We ran r²SCAN on an unrelaxed geometry taken from a crystal on gaseous V2(OiPr)8 (from the crystal with space group P-1, 1 formula unit per primitive cell) and found that its energy of the broken-symmetry S = 0 state relative to the S = 1 state is 1.0 kJ/mol, its relative energy of S = 0, referenced to S = 1 is 125 kJ/mol, its relative energy of S = 2, referenced to S = 1 is 318 kJ/mol and its relative energy of S = 3, referenced to S = 1 is 652 kJ/mol.